Calculated properties

- BaWO$_{4}$ (Cmcm, orthorhombic): OFR2 formation energy -2.64 eV/atom; vs expt.: BaWO4 (I41/a): formation enthalpy = -407.7 kcal/mol (298 K)
- Fe$_{3}$PtPd$_{4}$ (Pmmm, orthorhombic): PET-OMat-S (machine-learned potential) G$_{VRH}$ 68.61 GPa, isotropic Young's modulus in the Voigt–Reuss–Hill (VRH) scheme 177.4 GPa, Poisson's ratio ν$_{H}$ in the Hill approximation 0.292, longitudinal wave velocity of the polycrystalline aggregate 4.519 km/s, speed of sound (shear waves, polycrystal) 2.447 km/s, Debye temperature from elastic constants 335.1 K
- ZrSeS$_{4}$ (P2/m, monoclinic): HSE06+D3 atomic volume 22.5 A^3/atom
- Cd$_{4}$MgIn$_{3}$ (R$\bar{3}$m, rhombohedral): PBEsol theoretical band gap E$_{g}$ 0.00 eV
- CaLaSe$_{2}$ (P4/mmm, tetragonal), +0.75% isotropic strain within the (001) plane: PET-MAD-S 1.6 (machine-learned potential) ΔE vs. the undeformed cell 1.595 meV/atom, mean in-plane stress (negative in compression) 1.216 GPa
- Rb$_{2}$AgYF$_{6}$ (Fm$\bar{3}$m, cubic): r²SCAN formation energy -3.20 eV/atom
- Cs3RbCl4 (Im-3m): PET-MAD-S 1.6 (machine-learned potential) atomic volume 34.5 A^3/atom
- scheelite-type LuVO$_{4}$: B3LYP theoretical band gap E$_{g}$ 4.39 eV; vs expt.: LuVO4 (I41/amd): band gap = 3.8 eV (single crystal)